Compound  System  Theory  Mean Ba-N bond length [angstrom]  Mean Ba-B bond length [angstrom]  Closest intermolecular B···H contact [angstrom]  Shortest intermolecular H···H distance [angstrom]  Closest intermolecular C···B contact [angstrom]
solid Ba(C9H23N3)(C2H12B2N)2 (C9H23N3 has SMILES CN(C)CCN(C)CCN(C)C, C2H12B2N has SMILES [BH3-][N+]([BH3-])(C)C)  molecular crystal, space group P21/c, 4 formula units per primitive cell  rev-vdW-DF2  2.921  3.178  2.76  2.13  3.61